crystal  symmetry  case  functional  remark  result
Ag1 Pt2 Se4  No. 141  palladium replacing platinum, substituted fraction x = 1/8  DFT-PBEsol  -  density of states within about 0.4 eV of the Fermi level 0.439 states/eV per atom
ordered In0.6Ga0.4N  No. 160  sulfur replacing nitrogen (site 3 of 5), 6.67% S doping  hybrid DFT (HSE06)  -  calculated widest gap near the Fermi level 0.807 eV; calculated gap between filled and empty levels 0.000 eV
Mg3YCu3  P63/m  (0001) surface, 8.7 Å film  hybrid DFT (HSE06)  -  density of states within about 0.2 eV of the Fermi level 0.492 states/eV per atom
FeSi-type PtAl  -  tantalum replacing platinum, substituted fraction x = 1/32  rev-vdW-DF2  -  density of states within about 0.4 eV of the Fermi level 0.235 states/eV per atom
As1 Bi1 Ca2  No. 123  (110)-oriented surface, slab thickness = 5.0 Å  HLE17  -  calculated band gap 0.00 eV
NiAu2  I4/mmm  (110) surface, 4.0 Å film  DFT-PBEsol  -  mean distance to the nearest neighbour 2.544 Å; distance between the film's outermost nuclei 2.123 Å; shortest distance between two atoms 2.544 Å
Pt2Pd9Ag  P4/mmm  neutral O interstitial, 24-atom cell  DFT (LDA)  -  density of states within about 0.4 eV of the Fermi level 1.429 states/eV per atom
Al1 Nb1 O5 Sr1  No. 15  tin replacing niobium, substituted fraction x = 1/4  hybrid DFT (HSE06)  -  net spin moment of the cell 1 μB
Al3 Ga3 In1 N7  No. 160  neutral missing aluminum atom (site 1 of 3), cell size N_atoms = 42  hybrid DFT (HSE06)  -  calculated widest gap near the Fermi level 0.528 eV; calculated gap between filled and empty levels 0.309 eV; net spin moment of the cell 3 μB; largest spin moment on one atom 0.625 μB
Cu1 Pd5 Se8  No. 119  neutral missing selenium atom (next to 1 Cu and 3 Pd), relative to the pure elements, supercell of 28 atoms  PET-MAD-S 1.6 (machine-learned potential)  -  formation energy 1.13 eV
Pt5Pd  P4/mmm  (110) surface, 5.9 Å film  hybrid DFT (HSE06)  doubtful: it includes the strain energy of another functional's geometry  surface energy 1.93 J/m2
Hf2 N1 Zr1  No. 52  (110)-oriented surface, slab thickness = 9.4 Å  hybrid DFT (HSE06)  -  work function 3.21 eV
Cd4 Hg1 S4 Se1  No. 1  aluminum replacing cadmium (site 1 of 4), substituted fraction x = 1/12  TASK  -  calculated widest gap near the Fermi level 1.682 eV; calculated gap between filled and empty levels 0.000 eV
Pt1 Sc6 Se2  No. 189  (10-10)-oriented surface, slab thickness = 12.9 Å  DFT-PBEsol  -  density of states within about 0.2 eV of the Fermi level 1.119 states/eV per atom
B1 Cu1 S2  No. 122  tantalum replacing copper, substituted fraction x = 1/8  PET-OMat-S (machine-learned potential)  -  substitution energy 3.82 eV
Ba1 Cd1 O1 Po1  No. 186  (11-20)-oriented surface, slab thickness = 11.1 Å  hybrid DFT (HSE06)  -  electron affinity 2.69 eV